| formula | space group | case | theory | remark | result |
|---|---|---|---|---|---|
| Pb2ZrTiO6 | R3m | W interstitial (W_i) | DD-RSH-CAM | further charges may be stable | (0/-1) CTL above the VBM 3.62 eV; (0/-1) CTL below the CBM 0.73 eV; (-1/-2) CTL above the VBM 3.76 eV; (-1/-2) CTL below the CBM 0.59 eV |
| cubic In2O3 | - | Zn substituting for In neighboring Sn substituting for In (Zn_In–Sn_In) | HSE06 hybrid DFT | - | (+1/0) CTL above the VBM 0.50 eV; (+1/0) CTL below the CBM 2.10 eV |
| TiSnO4 | Cm | Al substituting for Sn (Al_Sn), crystallographic site 2a located at 0.68, 0, 0.15 | r2SCAN with HSE06 band edges | - | (0/-1) CTL above the VBM 0.58 eV; (0/-1) CTL below the CBM 3.09 eV |
| NdEr3S6 | P21/m | Mg on Nd's site | DD-RSH-CAM | 4f levels left out | (+1/-1) CTL above the VBM 0.76 eV; (+1/-1) CTL below the CBM 1.35 eV |
| rutile SnO2 | - | Ga substituting for Sn neighboring Al substituting for Sn (Ga_Sn–Al_Sn) | r2SCAN meta-GGA | - | (-1/-2) CTL above the VBM 0.72 eV |
| MgGa2SnAs4 | I-42m | Ga on Sn's site | r2SCAN+rVV10 with HSE06 band edges | - | (0/-1) CTL above the VBM 0.03 eV; (0/-1) CTL below the CBM 1.14 eV |
| T-YTaO4 | I4_1/a | N substituting for O (N_O) | r2SCAN with HSE06 band edges | further charges may be stable | (+3/+2) CTL above the VBM 1.12 eV; (+3/+2) CTL below the CBM 4.93 eV; (+2/0) CTL above the VBM 1.89 eV; (+2/0) CTL below the CBM 4.16 eV; (0/-1) CTL above the VBM 1.92 eV; (0/-1) CTL below the CBM 4.14 eV |
| MoSeS | P-3m1 | S vacancy | DD-RSH-CAM | - | (0/-1) CTL above the VBM 0.84 eV; (0/-1) CTL below the CBM 0.44 eV |
| Sb2S3 | C2/m | P substituting for S (P_S), Wyckoff position 4i (0.15, 0, 0.17) | r2SCAN+rVV10 with HSE06 band edges | - | (+1/-1) CTL above the VBM 0.41 eV; (+1/-1) CTL below the CBM 1.35 eV |
| GaTeCl | Pnnm | H interstitial (H_i) | r2SCAN+rVV10 with HSE06 band edges | - | (+1/-1) CTL above the VBM 1.71 eV; (+1/-1) CTL below the CBM 1.31 eV |
| rutile GeO2 | - | Si substituting for Ge neighboring N substituting for O (Si_Ge–N_O) | PBE0 | - | (0/-1) CTL above the VBM 2.82 eV |
| SrLu2O4 | Pnma | F substituting for O (F_O), 4c position, (x, y, z) = (0.48, 0.25, 0.28) | r2SCAN with HSE06 band edges | - | (+1/0) CTL above the VBM 5.27 eV; (+1/0) CTL below the CBM 0.03 eV |